Relaxed structures from a DFT study of these cases:
- N on O's site with added H near the interface of amorphous Al2O3 on ZnO(11-20)
- N on O's site near the interface of amorphous Al2O3 on ZnO(11-20)

They can include metastable forms and reference structures, such as a clean host or a free molecule. Learned potentials proposed many of the starting structures, and made any amorphous part.

A periodic cell (Al50NO138Zn64, charge +1, net moment 2 μB), relaxed in HSE06:
253
Lattice="11.2082 0 0 0 10.4233 0 0 0 24.4161" pbc="T T T"
Zn 7.527 2.709 0.233
O 3.943 7.167 0.494
O 9.673 1.748 0.568
Zn 3.832 5.162 0.594
O 7.554 10.047 0.578
Zn 9.548 10.213 0.574
O 1.86 4.631 0.734
O 7.557 4.605 0.71
O 3.776 2.088 0.824
Zn 1.854 2.626 0.769
O 9.468 7.29 0.815
Zn 1.991 7.919 0.757
Zn 7.625 7.929 0.798
O 2.001 9.816 0.811
Zn 3.744 0.078 0.905
Zn 9.313 5.255 0.908
O 6.71 2.085 2.201
Zn 10.341 2.53 2.246
Zn 6.636 5.207 2.25
Zn 4.825 7.814 2.241
Zn 6.72 0.133 2.284
O 4.723 4.656 2.275
O 6.681 7.21 2.346
O 4.865 9.805 2.326
O 10.376 9.782 2.335
Zn 1.028 10.411 2.342
O 1.035 1.979 2.377
Zn 4.868 2.686 2.378
O 10.4 4.531 2.359
Zn 1.031 5.233 2.449
O 1.117 7.188 2.42
Zn 10.471 7.824 2.41
Zn 7.608 2.632 3.849
O 3.897 1.978 3.944
O 9.471 1.971 3.929
O 7.581 4.606 3.925
Zn 3.867 5.235 3.94
O 3.909 7.215 3.902
O 7.606 9.8 3.895
Zn 3.894 10.414 3.941
Zn 2.016 2.579 3.973
O 2.015 4.562 3.996
Zn 9.458 5.176 3.983
O 9.487 7.161 3.991
Zn 2.04 7.841 4.009
Zn 7.618 7.812 3.957
O 2.018 9.813 3.984
Zn 9.474 10.415 3.951
O 6.707 1.972 5.52
Zn 10.422 2.571 5.542
Zn 6.684 5.208 5.544
Zn 4.835 7.805 5.54
Zn 6.699 10.414 5.521
O 1.087 1.957 5.606
Zn 4.835 2.598 5.555
O 4.812 4.581 5.555
O 10.425 4.551 5.59
Zn 1.084 5.18 5.614
O 1.101 7.163 5.621
O 6.702 7.189 5.603
Zn 10.434 7.784 5.589
O 4.832 9.784 5.556
O 10.412 9.769 5.586
Zn 1.073 10.401 5.588
Zn 7.657 2.586 7.122
O 3.906 1.95 7.18
O 9.516 1.927 7.197
Zn 2.031 2.566 7.217
O 2.032 4.545 7.228
O 7.638 4.562 7.154
Zn 3.894 5.185 7.181
Zn 9.515 5.156 7.222
O 9.51 7.142 7.221
O 3.922 7.166 7.186
Zn 2.045 7.769 7.231
Zn 7.645 7.782 7.216
O 2.017 9.752 7.205
O 7.627 9.766 7.162
Zn 3.881 10.393 7.152
Zn 9.499 10.373 7.217
Zn 6.669 0.02 8.727
O 6.736 1.968 8.775
Zn 10.467 2.51 8.806
Zn 4.858 2.585 8.771
O 10.454 4.484 8.838
O 4.842 4.561 8.809
Zn 6.717 5.151 8.769
Zn 10.475 7.717 8.815
Zn 4.868 7.769 8.796
O 4.843 9.751 8.761
Zn 1.11 10.363 8.823
O 1.136 1.919 8.875
Zn 1.113 5.124 8.866
O 1.136 7.114 8.875
O 6.752 7.152 8.898
O 10.424 9.711 8.87
N 7.657 9.594 10.237
O 7.667 4.476 10.341
O 3.992 1.931 10.405
Zn 7.709 2.491 10.391
Zn 3.912 5.131 10.437
O 9.598 7.027 10.437
O 3.961 7.111 10.424
O 2.039 9.704 10.413
Zn 3.895 10.372 10.363
O 9.573 1.789 10.462
Zn 2.113 2.525 10.491
O 2.046 4.516 10.489
Zn 9.555 5.031 10.502
Zn 7.737 7.594 10.539
Zn 2.093 7.736 10.466
Zn 9.741 10.269 10.596
O 4.902 9.7 11.919
Zn 10.646 2.357 12.046
Zn 6.802 5.05 12.025
O 6.806 1.8 12.079
Zn 4.884 2.488 12.076
O 10.542 4.322 12.087
O 4.9 4.503 12.095
Zn 10.496 7.566 12.098
Zn 4.872 7.702 12.06
O 1.317 1.771 12.158
Zn 1.174 5.063 12.221
O 1.239 7.127 12.242
O 10.555 9.562 12.224
Zn 1.235 10.229 12.173
O 6.742 7.042 12.256
Zn 6.677 10.256 12.457
O 8.038 4.114 13.123
O 8.123 9.214 13.118
O 9.239 6.476 13.198
O 2.672 9.37 13.233
O 9.318 1.508 13.423
O 3.734 1.589 13.383
O 2.475 4.156 13.396
O 3.764 6.763 13.419
Al 7.79 2.449 13.455
Al 4.123 10.31 13.524
Al 4.008 5.008 13.608
Al 7.887 7.525 13.595
Al 2.289 7.717 13.6
Al 9.686 4.798 13.659
Al 2.19 2.389 13.789
Al 9.601 9.917 13.925
O 5.646 10.053 14.336
O 0.568 2.86 14.362
O 0.208 5.534 14.36
O 11.107 0.239 14.617
O 6.803 2.023 14.836
O 9.903 8.306 14.842
Al 10.399 1.926 14.86
O 4.919 4.212 14.867
O 9.518 3.677 15.084
O 1.347 8.104 15.091
Al 11.131 7.056 15.17
Al 1.276 4.335 15.307
O 7.495 7.309 15.323
Al 6.81 0.315 15.422
O 8.553 10.388 15.499
O 2.453 0.354 15.69
O 2.735 5.535 15.709
Al 1.004 9.845 15.72
O 2.517 2.969 15.759
Al 6.152 3.231 15.968
Al 3.773 4.142 16.267
O 6.871 4.856 16.261
O 4.962 7.724 16.323
Al 8.942 7.754 16.294
Al 6.279 6.516 16.437
O 10.138 1.8 16.613
O 10.284 6.632 16.648
Al 9.975 3.557 16.794
Al 3.164 1.496 16.859
O 4.646 2.678 16.932
O 0.361 4.356 16.877
Al 3.432 6.735 16.983
O 6.316 0.085 17.068
Al 9.453 0.163 17.09
O 11.101 9.723 17.206
O 7.271 2.744 17.358
O 4.561 5.378 17.456
Al 5.012 9.11 17.644
O 1.722 6.821 17.721
O 8.7 8.803 17.662
O 3.92 0.05 17.841
Al 7.433 4.569 17.917
Al 0.18 5.905 17.991
O 7.218 6.602 17.979
O 9.196 4.428 18.143
Al 7.026 1.262 18.241
O 2.151 1.606 18.423
O 3.875 7.874 18.412
O 8.674 0.729 18.616
O 2.784 4.162 18.853
Al 7.588 8.101 18.867
Al 11.11 9.032 18.863
Al 4.507 4.502 19.032
Al 1.327 3.058 19.104
O 10.683 7.312 19.121
Al 2.352 7.656 19.146
O 6.139 9.109 19.134
Al 2.828 0.148 19.194
O 6.263 4.181 19.226
O 1.636 9.25 19.297
O 10.869 2.393 19.359
O 0.392 4.751 19.403
Al 9.971 3.95 19.74
O 6.286 1.48 19.916
Al 9.688 1.266 20.079
O 10.39 9.955 20.186
O 8.643 2.779 20.292
Al 5.724 10.262 20.443
Al 6.974 3.14 20.511
O 2.175 6.644 20.482
O 8.149 7.735 20.484
Al 9.793 6.964 20.643
O 3.921 10.311 20.64
Al 2.327 4.813 20.668
O 4.19 4.74 20.771
O 1.78 3.046 20.866
O 9.471 5.234 20.889
O 6.876 4.379 21.795
O 11.032 7.634 21.757
O 6.641 9.65 21.821
Al 10.881 9.939 21.949
O 1.386 0.166 22.01
O 10.141 1.182 21.956
Al 5.285 5.079 22.093
O 5.458 6.838 22.13
Al 1.602 7.101 22.134
Al 7.098 7.782 22.1
Al 1.652 1.968 22.194
Al 3.141 10.113 22.322
O 1.832 5.281 22.358
Al 8.653 4.944 22.486
O 2.935 8.276 22.515
O 3.304 1.571 22.706
O 8.481 6.79 22.759
O 8.791 3.308 23.092
Al 10.122 2.273 23.356
Al 4.578 7.922 23.387
O 10.17 9.229 23.426
O 0.678 2.75 23.485
O 4.628 4.163 23.483
Al 10.225 7.37 23.534
O 6.124 1.568 23.622
O 10.306 5.327 23.576
O 4.518 9.807 23.554
Al 6.361 10.157 23.589
Al 4.556 2.389 23.654
Al 0.846 5.109 23.762
O 6.389 8.246 23.784
O 0.875 6.999 23.898

A periodic cell (Al50NO138Zn64, net moment 1 μB), relaxed in HSE06:
253
Lattice="11.2082 0 0 0 10.4233 0 0 0 24.4161" pbc="T T T"
Zn 7.528 2.71 0.246
O 3.942 7.171 0.495
O 9.668 1.749 0.572
Zn 3.834 5.166 0.598
O 7.55 10.05 0.58
Zn 9.545 10.214 0.579
O 1.86 4.638 0.735
O 7.552 4.612 0.707
O 3.776 2.093 0.823
Zn 1.854 2.632 0.772
O 9.469 7.296 0.817
Zn 1.991 7.925 0.764
Zn 7.624 7.933 0.801
O 1.996 9.823 0.811
Zn 3.74 0.083 0.91
Zn 9.309 5.26 0.91
O 6.713 2.088 2.195
Zn 4.824 7.818 2.249
Zn 6.72 0.134 2.296
Zn 10.341 2.533 2.252
O 4.723 4.659 2.274
Zn 6.636 5.21 2.256
O 6.68 7.214 2.345
O 4.863 9.809 2.324
O 10.372 9.786 2.336
Zn 1.026 10.414 2.349
O 1.035 1.983 2.375
Zn 4.871 2.689 2.381
O 10.399 4.535 2.355
O 1.116 7.193 2.42
Zn 10.469 7.829 2.418
Zn 1.028 5.238 2.456
O 3.898 1.978 3.937
O 9.472 1.973 3.925
Zn 7.608 2.628 3.858
O 7.58 4.604 3.92
Zn 3.867 5.236 3.947
O 3.905 7.215 3.898
O 7.601 9.802 3.902
Zn 3.894 10.413 3.949
Zn 2.017 2.581 3.978
O 2.014 4.564 3.994
Zn 9.456 5.176 3.989
O 9.485 7.162 3.99
Zn 2.037 7.843 4.019
Zn 7.616 7.814 3.966
O 2.015 9.816 3.983
Zn 9.47 10.415 3.963
O 6.708 1.961 5.511
O 4.814 4.575 5.548
O 4.832 9.775 5.548
O 1.087 1.957 5.598
Zn 4.841 2.591 5.557
Zn 10.42 2.568 5.551
O 10.424 4.55 5.585
Zn 1.08 5.182 5.621
Zn 6.688 5.199 5.554
O 1.095 7.164 5.617
O 6.7 7.18 5.595
Zn 4.833 7.798 5.55
Zn 10.426 7.785 5.603
O 10.405 9.769 5.586
Zn 1.066 10.4 5.599
Zn 6.704 10.4 5.558
Zn 7.655 2.547 7.138
O 7.642 4.528 7.141
O 3.909 1.943 7.166
O 9.524 1.917 7.191
Zn 2.038 2.563 7.214
O 2.03 4.543 7.223
Zn 3.895 5.174 7.187
Zn 9.509 5.152 7.228
O 9.507 7.137 7.222
O 3.907 7.152 7.175
Zn 2.035 7.772 7.24
Zn 7.635 7.771 7.23
O 2.016 9.752 7.199
O 7.622 9.753 7.186
Zn 3.884 10.384 7.155
Zn 9.498 10.357 7.249
O 4.825 9.732 8.745
O 6.736 1.924 8.771
Zn 10.479 2.508 8.807
Zn 4.874 2.551 8.769
O 4.833 4.529 8.801
O 10.457 4.488 8.828
Zn 6.716 5.119 8.765
Zn 10.456 7.738 8.836
Zn 4.868 7.757 8.792
Zn 1.097 10.363 8.833
Zn 6.697 10.357 8.844
O 1.154 1.923 8.862
Zn 1.11 5.127 8.868
O 1.126 7.113 8.874
O 6.724 7.09 8.857
O 10.447 9.718 8.868
O 7.665 4.447 10.331
N 7.723 9.644 10.346
Zn 3.896 10.36 10.348
O 3.991 1.921 10.401
Zn 7.735 2.458 10.369
Zn 3.915 5.122 10.43
O 9.561 7.021 10.432
O 3.956 7.102 10.421
O 2.045 9.7 10.409
O 9.614 1.843 10.452
Zn 2.118 2.527 10.482
O 2.044 4.52 10.492
Zn 9.542 5.036 10.493
Zn 2.089 7.735 10.464
Zn 7.685 7.695 10.487
Zn 9.562 10.259 10.59
O 4.918 9.702 11.9
Zn 10.651 2.362 12.026
Zn 6.814 5.051 12.004
O 6.807 1.8 12.061
Zn 4.896 2.478 12.066
O 10.54 4.335 12.088
O 4.903 4.496 12.086
Zn 10.465 7.598 12.073
Zn 4.88 7.703 12.052
O 1.324 1.776 12.151
Zn 1.168 5.08 12.225
O 1.229 7.141 12.241
O 10.553 9.579 12.232
Zn 1.216 10.225 12.154
Zn 6.765 10.21 12.232
O 6.73 7.026 12.269
O 8.032 4.113 13.13
O 9.243 6.49 13.223
O 8.105 9.222 13.171
O 2.682 9.388 13.226
O 9.319 1.516 13.426
O 3.741 1.589 13.382
Al 7.782 2.438 13.437
O 2.479 4.159 13.396
O 3.76 6.763 13.41
Al 4.159 10.309 13.489
Al 4.016 5.008 13.593
Al 7.868 7.525 13.589
Al 2.295 7.736 13.586
Al 9.679 4.804 13.651
Al 2.189 2.389 13.751
Al 9.617 9.924 13.906
O 0.582 2.86 14.366
O 0.223 5.531 14.358
O 5.625 10.016 14.354
O 11.11 0.254 14.626
O 6.807 2.011 14.83
O 9.942 8.33 14.847
Al 10.403 1.937 14.854
O 4.923 4.211 14.86
O 9.529 3.692 15.083
O 1.363 8.105 15.091
Al 11.144 7.056 15.152
Al 1.287 4.333 15.304
O 7.52 7.317 15.337
Al 6.812 0.285 15.386
O 8.562 10.382 15.512
O 2.44 0.348 15.739
O 2.742 5.54 15.711
Al 0.999 9.843 15.718
O 2.521 2.976 15.78
Al 6.158 3.224 15.956
Al 3.783 4.147 16.259
O 6.866 4.857 16.26
O 4.976 7.715 16.328
Al 8.975 7.793 16.278
Al 6.304 6.525 16.435
O 10.14 1.816 16.614
O 10.299 6.645 16.641
Al 9.977 3.572 16.787
Al 3.163 1.507 16.864
O 4.654 2.687 16.939
O 0.366 4.362 16.879
Al 3.438 6.738 16.978
O 6.327 0.075 17.052
Al 9.458 0.182 17.084
O 11.094 9.729 17.212
O 7.272 2.745 17.357
O 4.548 5.374 17.469
Al 5.02 9.123 17.627
O 1.727 6.818 17.724
O 8.706 8.791 17.678
O 3.945 0.073 17.86
Al 7.424 4.57 17.917
Al 0.183 5.908 17.981
O 7.2 6.582 18.004
O 9.191 4.43 18.143
Al 7.023 1.256 18.223
O 2.154 1.61 18.44
O 3.868 7.897 18.4
O 8.674 0.733 18.614
O 2.775 4.163 18.876
Al 7.586 8.088 18.867
Al 11.102 9.035 18.861
Al 4.501 4.492 19.031
Al 1.323 3.06 19.11
O 10.687 7.314 19.124
Al 2.352 7.661 19.141
O 6.142 9.105 19.131
Al 2.831 0.147 19.192
O 6.257 4.172 19.23
O 1.632 9.254 19.3
O 10.866 2.394 19.366
O 0.384 4.756 19.404
Al 9.967 3.954 19.737
O 6.289 1.474 19.91
Al 9.684 1.268 20.077
O 10.386 9.957 20.191
O 8.643 2.78 20.299
Al 5.723 10.258 20.434
Al 6.971 3.133 20.506
O 2.18 6.651 20.483
O 8.15 7.733 20.489
Al 9.795 6.963 20.638
O 3.92 10.309 20.646
Al 2.327 4.816 20.669
O 4.191 4.739 20.775
O 1.767 3.053 20.878
O 9.468 5.236 20.892
O 6.875 4.374 21.795
O 11.029 7.631 21.76
O 6.637 9.651 21.82
O 1.384 0.166 22.017
O 10.138 1.184 21.961
Al 10.877 9.944 21.951
Al 5.287 5.078 22.093
O 5.458 6.837 22.134
Al 1.602 7.106 22.132
Al 7.097 7.783 22.1
Al 1.648 1.968 22.199
Al 3.141 10.115 22.323
O 1.831 5.288 22.36
Al 8.649 4.945 22.486
O 2.936 8.279 22.517
O 3.303 1.574 22.706
O 8.474 6.789 22.766
O 8.792 3.313 23.1
Al 10.121 2.275 23.361
Al 4.577 7.925 23.389
O 10.165 9.231 23.425
O 0.677 2.745 23.493
O 4.628 4.166 23.485
Al 10.223 7.371 23.535
O 6.123 1.571 23.619
O 10.308 5.333 23.579
O 4.516 9.81 23.558
Al 6.358 10.16 23.59
Al 4.555 2.392 23.655
Al 0.848 5.122 23.766
O 6.388 8.25 23.784
O 0.876 7.008 23.9

A periodic cell (Al50NO138Zn64, charge -1), relaxed in HSE06:
253
Lattice="11.2082 0 0 0 10.4233 0 0 0 24.4161" pbc="T T T"
Zn 7.521 2.72 0.247
O 3.942 7.177 0.497
O 9.677 1.751 0.578
Zn 3.835 5.174 0.601
O 7.555 10.059 0.56
Zn 9.549 10.217 0.577
O 1.863 4.645 0.737
O 7.549 4.628 0.698
O 3.779 2.099 0.821
Zn 1.859 2.641 0.775
O 9.472 7.301 0.819
Zn 1.991 7.933 0.764
Zn 7.628 7.939 0.793
O 1.994 9.832 0.803
Zn 3.739 0.089 0.907
Zn 9.308 5.266 0.914
O 6.718 2.101 2.173
Zn 6.723 0.145 2.274
Zn 10.349 2.541 2.253
O 4.726 4.667 2.274
Zn 6.637 5.223 2.254
O 6.683 7.224 2.335
Zn 4.828 7.829 2.253
O 4.866 9.82 2.314
O 10.379 9.792 2.328
Zn 1.03 10.422 2.349
O 1.042 1.991 2.375
Zn 4.875 2.699 2.38
O 10.403 4.543 2.353
O 1.122 7.202 2.419
Zn 10.474 7.837 2.421
Zn 1.031 5.248 2.46
Zn 7.614 2.639 3.844
Zn 3.898 0 3.949
O 3.904 1.988 3.929
O 9.476 1.98 3.917
O 7.585 4.613 3.907
O 3.909 7.225 3.895
O 7.61 9.809 3.861
Zn 2.025 2.591 3.98
O 2.019 4.574 3.992
Zn 3.872 5.246 3.953
Zn 9.46 5.185 3.993
O 9.491 7.169 3.986
Zn 7.621 7.823 3.96
Zn 2.042 7.853 4.024
O 2.022 9.825 3.972
Zn 9.476 10.421 3.961
O 6.71 1.971 5.481
O 4.816 4.583 5.548
O 4.837 9.781 5.535
Zn 6.708 10.411 5.521
O 1.094 1.965 5.59
Zn 4.846 2.599 5.56
Zn 10.426 2.571 5.55
O 10.43 4.554 5.578
Zn 1.085 5.19 5.628
Zn 6.694 5.201 5.554
O 1.103 7.171 5.615
O 6.703 7.178 5.572
Zn 4.84 7.804 5.558
Zn 10.433 7.794 5.608
O 10.424 9.774 5.563
Zn 1.079 10.406 5.602
Zn 7.659 2.539 7.125
O 7.649 4.522 7.128
O 7.643 9.747 7.093
O 3.913 1.948 7.156
O 9.53 1.913 7.173
Zn 2.047 2.571 7.213
O 2.035 4.551 7.221
Zn 3.903 5.18 7.2
Zn 9.511 5.155 7.231
O 9.516 7.137 7.215
O 3.917 7.157 7.175
Zn 2.047 7.78 7.247
Zn 7.639 7.778 7.218
O 2.042 9.757 7.182
Zn 9.506 10.347 7.245
Zn 3.911 10.387 7.169
O 6.731 1.924 8.734
O 1.162 1.931 8.848
Zn 4.876 2.537 8.779
Zn 10.48 2.503 8.797
O 4.824 4.522 8.808
O 10.464 4.485 8.817
Zn 6.716 5.098 8.766
O 6.72 7.059 8.811
Zn 10.468 7.747 8.838
Zn 4.884 7.768 8.807
O 4.833 9.738 8.753
O 10.504 9.718 8.82
Zn 6.76 10.325 8.817
Zn 1.133 10.368 8.83
Zn 1.113 5.131 8.876
O 1.143 7.115 8.873
O 7.659 4.432 10.332
N 7.7 9.671 10.334
O 3.981 1.919 10.403
O 9.609 1.852 10.427
Zn 7.712 2.427 10.36
Zn 3.919 5.137 10.444
O 9.579 6.996 10.418
O 3.969 7.119 10.436
Zn 7.723 7.766 10.393
O 2.057 9.709 10.416
Zn 3.933 10.347 10.393
Zn 2.116 2.533 10.474
O 2.041 4.528 10.5
Zn 9.531 5.022 10.486
Zn 2.098 7.743 10.473
Zn 9.513 10.242 10.522
Zn 10.608 2.361 12.014
Zn 6.81 5.065 12.004
O 4.906 9.729 11.989
Zn 6.845 10.182 11.966
O 1.289 1.787 12.13
O 6.778 1.85 12.053
Zn 4.886 2.476 12.077
O 10.522 4.341 12.096
O 4.889 4.505 12.094
Zn 10.439 7.611 12.067
Zn 4.903 7.737 12.082
Zn 1.175 10.223 12.145
Zn 1.149 5.095 12.231
O 1.214 7.152 12.24
O 10.505 9.583 12.235
O 6.721 7.019 12.299
O 8.013 4.124 13.155
O 2.629 9.416 13.241
O 9.237 6.519 13.251
O 8.009 9.274 13.301
O 9.301 1.537 13.433
O 3.707 1.603 13.385
Al 7.748 2.438 13.428
O 2.464 4.169 13.404
O 3.741 6.775 13.41
Al 4.127 10.317 13.543
Al 4.005 5.02 13.599
Al 7.84 7.552 13.603
Al 2.281 7.753 13.584
Al 2.156 2.398 13.699
Al 9.656 4.818 13.654
Al 9.576 9.937 13.915
O 0.583 2.86 14.379
O 0.221 5.531 14.362
O 11.084 0.266 14.626
O 5.434 9.984 14.585
O 6.789 1.983 14.828
Al 10.391 1.95 14.855
O 4.914 4.206 14.861
O 9.951 8.355 14.868
O 9.53 3.709 15.091
Al 11.132 7.058 15.144
O 1.354 8.102 15.1
Al 1.291 4.334 15.308
Al 6.785 0.242 15.379
O 7.534 7.316 15.367
O 8.555 10.398 15.555
O 2.75 5.548 15.709
Al 0.974 9.843 15.708
O 2.403 0.352 15.771
O 2.507 2.995 15.832
Al 6.152 3.206 15.952
Al 3.784 4.152 16.265
O 6.853 4.845 16.267
O 4.987 7.687 16.345
Al 8.986 7.821 16.288
Al 6.321 6.52 16.443
O 10.147 1.837 16.624
O 10.3 6.653 16.646
Al 9.976 3.589 16.787
Al 3.15 1.517 16.865
O 0.363 4.374 16.887
O 4.656 2.692 16.953
Al 3.442 6.74 16.978
O 6.354 0.058 17.083
Al 9.463 0.211 17.092
O 11.08 9.739 17.22
O 7.273 2.741 17.361
O 4.529 5.367 17.491
Al 5.026 9.138 17.597
O 1.727 6.807 17.731
O 8.711 8.775 17.717
O 3.955 0.09 17.863
Al 7.413 4.559 17.923
Al 0.182 5.91 17.979
O 7.187 6.554 18.031
Al 7.029 1.252 18.225
O 9.183 4.427 18.154
O 3.847 7.928 18.384
O 2.149 1.606 18.459
O 8.682 0.741 18.628
O 2.763 4.157 18.897
Al 7.571 8.068 18.875
Al 11.083 9.037 18.861
Al 4.492 4.472 19.034
Al 1.317 3.054 19.119
O 10.691 7.312 19.133
Al 2.342 7.665 19.135
O 6.126 9.079 19.14
Al 2.829 0.136 19.182
O 6.248 4.154 19.24
O 1.616 9.255 19.306
O 10.863 2.395 19.382
O 0.377 4.759 19.413
Al 9.962 3.954 19.742
O 6.292 1.464 19.917
Al 9.681 1.27 20.087
O 10.38 9.956 20.206
O 8.641 2.78 20.317
Al 5.715 10.246 20.423
Al 6.966 3.123 20.512
O 2.185 6.657 20.485
O 8.146 7.723 20.501
Al 9.795 6.958 20.637
O 3.913 10.304 20.647
Al 2.319 4.818 20.666
O 4.186 4.733 20.781
O 1.754 3.057 20.892
O 9.461 5.234 20.902
O 6.871 4.369 21.802
O 11.024 7.618 21.767
O 6.632 9.648 21.817
O 1.381 0.167 22.029
O 10.139 1.189 21.974
Al 10.875 9.95 21.957
Al 5.283 5.077 22.092
O 5.454 6.836 22.138
Al 1.601 7.107 22.131
Al 7.094 7.781 22.101
Al 1.644 1.969 22.205
Al 3.139 10.117 22.32
O 1.83 5.292 22.361
Al 8.638 4.945 22.493
O 2.933 8.281 22.522
O 3.3 1.577 22.706
O 8.464 6.785 22.782
O 8.79 3.315 23.113
Al 10.123 2.281 23.37
Al 4.575 7.928 23.389
O 10.165 9.229 23.425
O 0.678 2.752 23.501
O 4.626 4.17 23.489
Al 10.223 7.368 23.536
O 6.12 1.575 23.61
O 10.309 5.334 23.584
O 4.514 9.814 23.554
Al 6.356 10.165 23.579
Al 4.553 2.396 23.652
Al 0.848 5.126 23.769
O 6.383 8.254 23.784
O 0.877 7.011 23.903
